Simulation summary

r²SCAN+rVV10 predicts that a slab model of the monoclinic HfO2 (100) surface (P21/c, free-standing, 6 cation layers) (εxx = εyy = +3%, clean slab) (remark: the same calculation in HSE06 missed its lab check; the k-mesh can miss a band edge) has an ionisation potential from the bulk valence band maximum averaged over the two faces of 7.93 eV.